Simulation summary

A (101)-oriented surface of Cu$_{8}$Si [I4/mmm, No. 139] (t$_{film}$ = 13.1 Å) was studied in SOGGA, where its average DOS within approximately ±0.2 eV of the Fermi level equals 0.297 states/eV per atom.
Within HISS, a slab cut parallel to the (10-10) plane of Y$_{3}$PSe$_{2}$ (~14 Å thick ({211} of the parent cubic lattice), outermost Y replaced by La) is found to have an average DOS within approximately ±0.2 eV of the Fermi level of 0.310 states/eV per atom.
A (11-20)-oriented surface of Cr$_{2}$RhN [R3m, No. 160] (t$_{film}$ = 6.7 Å) was studied in r2SCAN, where its average DOS within approximately ±0.2 eV of the Fermi level equals 0.784 states/eV per atom and its degree of spin polarisation around E$_{F}$ equals 42.25 %.
The (10-11) surface of CoNi [R-3m] (8.5 Å film) was studied in vdW-DF-C09, where its average DOS within approximately ±0.2 eV of the Fermi level equals 1.224 states/eV per atom, its degree of spin polarisation around E$_{F}$ equals -73.46 % and its maximum atom-resolved spin moment equals 1.721 Bohr magnetons.
A (100)-oriented surface of Hf$_{2}$IrCo$_{2}$ [P4/mbm, No. 127] (t$_{film}$ = 9.9 Å) was studied in r2SCAN (remark: doubtful), where its average DOS within approximately ±0.2 eV of the Fermi level equals 0.675 states/eV per atom.
A (100)-oriented surface of Mn$_{2}$Fe [C2/m, No. 12] (t$_{film}$ = 8.6 Å) was studied in r2SCAN (remark: doubtful), where its average DOS within approximately ±0.2 eV of the Fermi level equals 1.052 states/eV per atom, its degree of spin polarisation around E$_{F}$ equals -11.27 % and its maximum atom-resolved spin moment equals 3.594 Bohr magnetons.
A (001)-oriented surface of Ti$_{2}$As [Pnma, No. 62] (t$_{film}$ = 12.2 Å) was studied in HSE06, where its average DOS within approximately ±0.2 eV of the Fermi level equals 0.531 states/eV per atom.
The (100) surface of CaPdAuGa2 [P4/nmm] (6.3 Å film) was studied in PBEsol (remark: doubtful), where its average DOS within approximately ±0.2 eV of the Fermi level equals 0.527 states/eV per atom.